First-principles data

Formula	Space group	Case	Theory	Remark	S 2p binding energy shift with respect to the pristine bulk [eV]
zinc-blende ZnS	F-43m	antisite S on the Zn sublattice, charge 0, atom: S with 3 Zn at 2.25 Å, 3.2 Å from the defect	HSE06 ΔSCF on r²SCAN geometries	such values missed their lab check, which had only other elements	-0.99